Simulation summary

Compound  Space group  System  Theory  Result
tetragonal In2GaP3  I-4m2, no. 119  -2.25% biaxial strain in the (001) plane  r²SCAN  volume 23.3 Å³/atom
tetragonal MgNi2Ga  P4/mmm, no. 123  -  SevenNet-l3i5 (machine-learned potential)  shear modulus (Hill average) 38.76 GPa; Young's modulus (Hill average) 106.4 GPa; elastic constant C11 196.6 GPa; elastic constant C12 94.87 GPa; elastic constant C13 130.8 GPa; elastic constant C33 149.0 GPa
monoclinic CuNb3O8  C2/c, no. 15  -  MACE-MPA-0 (machine-learned potential)  bulk modulus 120 GPa
monoclinic Sb2OSSe  C2/m, no. 12  -  BEEF-vdW  electron effective mass 0.41 m_e